Calculated properties

With PBEsol ΔSCF on r2SCAN+rVV10 geometries, we obtain for a surface Si atom (bonded to F and 2 Si, and to O of the adsorbate; 1.4 Å below the adsorbate-free surface's top heavy atom) beside reacted hexafluoroacetylacetone (enol) (inserted into a surface Si-Si bond) on Si(100)-(2×1), with one F on each dimer atom (coverage 0.85 per nm²) (remark: its lab check passed, but had no case like this; other products may be lower) a Si 2p3/2 core ionization energy (relative to the vacuum level of the surface with no adsorbate, calibrated using one experimental peak) of 107.50 eV and a silicon 2p3/2 core-electron binding energy shift (ΔCEBE) from the same level in the substrate of 1.87 eV.
With harmonic transition-state theory on optB88-vdW//rev-vdW-DF2, we obtain for the reaction AlH(CH3)2* → Al(CH3)2* + H* on Al-terminated γ-TiAl(110) precovered with 4.4 N(CH3)2 per nm² (slab cell with a surface area of 1.37 nm²) (remark: the same calculation in rev-vdW-DF2 missed its lab check on clean surfaces' barriers; the layer rearranges into a higher form than its reference, and a lower one may exist; an adsorbed state may be short-lived) a base-10 logarithm of the forward reaction rate constant in s⁻¹ at 200 °C of 13.0, a base-10 logarithm of the forward reaction rate constant in s⁻¹ at 300 °C of 13.0 and a base-10 logarithm of the forward reaction rate constant in s⁻¹ at 400 °C of 13.0.